DFT results

At the rSCAN level, trigonal Ge3Si2C in P3m1 shows a mean density of states in a window of roughly ±0.4 eV centred on EF of 0.077 states/eV per atom.
At the r2SCAN level, a V_{Co}⁰ center in L12 Co3Ta (cell size N_atoms = 32) shows a mean density of states in a window of roughly ±0.4 eV centred on EF of 0.896 states/eV per atom.
According to r2SCAN, trigonal GaZnAu in P31m has a mean density of states in a window of roughly ±0.4 eV centred on EF of 0.268 states/eV per atom.
At the LDA level, tetragonal Pd4CaBaAs4 in I4/mmm shows a mean density of states in a window of roughly ±0.4 eV centred on EF of 0.465 states/eV per atom.
According to TPSS, Ti2V2Si3Ge in Fmm2 has a mean density of states in a window of roughly ±0.4 eV centred on EF of 0.628 states/eV per atom.
According to PBEsol, a Co_{Fe} center in marcasite iron ditelluride in Pnnm (with 12.5% cobalt) (remark: doubtful) has a mean density of states in a window of roughly ±0.4 eV centred on EF of 0.399 states/eV per atom.
According to PBEsol, hexagonal Ti6CSi2 in P-62m has a mean density of states in a window of roughly ±0.4 eV centred on EF of 0.562 states/eV per atom.
At the r2SCAN+D3(BJ) level, a V_{Zr}⁰ center in trigonal Ta5ZrC6 in P-3m1 (cell size N_atoms = 48) (remark: doubtful) shows a mean density of states in a window of roughly ±0.4 eV centred on EF of 0.249 states/eV per atom.
At the PBEsol level, Si3C2 in R3m shows a mean density of states in a window of roughly ±0.4 eV centred on EF of 0.145 states/eV per atom.
At the PBE level, a Zr_{Sc} center in orthorhombic scandium monosulfide in Immm (doped with 25% zirconium and biaxially strained by -0.75% in the (110) plane) shows a mean density of states in a window of roughly ±0.4 eV centred on EF of 0.546 states/eV per atom.
According to r2SCAN, a nanosheet of Mo2NbTaSe8 (remark: doubtful) has a mean density of states in a window of roughly ±0.4 eV centred on EF of 0.471 states/eV per atom.
According to r2SCAN, rhombohedral In2Ag2Li in R-3m has a mean density of states in a window of roughly ±0.4 eV centred on EF of 0.229 states/eV per atom.